Calculated properties

Calculations on the AgPd2La3 (11-20) surface (R-3c) (11.5 Å film) with HSE (remark: doubtful: it includes the strain energy of another functional's geometry) yield a γ_surf of 0.82 J/m2.
With vdW-DF3-opt2, we obtain for Pb(Si) in VSi2 (I4/mmm) (1 in 18) an average DOS within approximately ±0.4 eV of the Fermi level of 0.454 states/eV per atom.
With HSE, we obtain for S substituting for N (5-fold site) in Mg3N2 (P63/mmc) (1 in 28) (remark: doubtful: it includes the strain energy of another functional's geometry) a ΔE_sub of 1.51 eV.
Calculations on the RbO4Br (100) surface (Pnma) (14.1 Å film) with PBEsol+D3(BJ) yield a VBM depth below vacuum of 6.84 eV.
With HSE06+D3(BJ), we obtain for Sb substituting for S in TiPt2SSe5 (P3m1) (1 in 4) a ΔE_sub of 0.48 eV.
With HSE, we obtain for LaY2In3Se6 (C2/m) an E_f of -1.50 eV per atom.
With PET-OMAD-S (machine-learned potential), we obtain for As(Se) (site 1 of 4) in Sc2GeSe4 (R3m) (1 in 16) (remark: doubtful: it includes the strain energy of another functional's geometry) a ΔE_sub of 0.95 eV.
With r²SCAN, we obtain for the (100) surface of ScPd2In7 (I4/mmm) (4.5 Å film) a ⟨d_NN⟩ of 2.779 Å, a z_max − z_min of the slab's atomic positions of 2.814 Å and a shortest interatomic distance of 2.704 Å.
Calculations on Ga4InAs3Sb2 (R3m) with PET-OMAD-S (machine-learned potential) yield a VRH shear modulus G of 29.07 GPa, a Young's modulus (Voigt–Reuss–Hill average) of 73.91 GPa, a C11 of 96.79 GPa, a C12 of 33.74 GPa, a C13 of 28.70 GPa and a C33 of 109.0 GPa.
With N12, we obtain for Sc2PBi (R3m) an average DOS within approximately ±0.4 eV of the Fermi level of 0.705 states/eV per atom.
Calculations on a 2D form of Zr2HfS6 (R-3) (2 layers) with r2SCAN+D3(BJ) yield a cleavage energy E_cl of 0.35 J/m2.
With GGA-PBEsol, we obtain for the TiLaNaO4 (100) surface (P4/nmm) (5.6 Å film) a γ_surf of 0.98 J/m2.